Calculated properties

Formula	Symmetry	Theory	Calculated band-gap energy [eV]
Cs2Cu3TiF12	R-3m	r2SCAN+U	3.19
BaTe	Pm-3m	HSE06	1.46
Y2Cu5Bi	R-3m	r²SCAN	0.00
zinc aluminum telluride	P2	r2SCAN+rVV10	1.16